First-principles data

H2* + F* → HF* + H* on Mo(321) by rev-vdW-DF2 (remark: not checked against measurements) → reaction energy (each species adsorbed separately) 1.04 eV
gaseous Si(SiH3)F2, name: difluoro(silyl)silicon by r²SCAN-D4//ωB97X-D3(BJ) (remark: not checked against measurements) → vertical ionization energy 8.63 eV, vertical electron affinity 1.13 eV, adiabatic electron affinity 1.79 eV, anion vertical detachment energy 2.27 eV
O⁻ production by DEA to gas-phase VO(OH)3 with V(OH)3 as the neutral fragment by r²SCAN-D4//ωB97X-D3(BJ) (remark: not checked against measurements) → thermochemical threshold energy at 0 K 5.24 eV
two-atom system of uncharged Ar and Sc in free space, pair energy minus the sum of the isolated-atom energies, lowest state found by scalar-relativistic PBE0 (remark: not checked against measurements) → interaction energy (3 Å apart) 0.193 eV, interaction energy (3.25 Å apart) 0.114 eV, interaction energy (3.5 Å apart) 0.062 eV